DFT results

Crystal & Symmetry & Theory & ρ [g/cm³] & E_compound − E_competing phases [meV/atom] & E_coh [eV atom⁻¹] \\
\hline
MgTiIrGa & F-43m & r²SCAN & 9.30 & 15 & 4.72 \\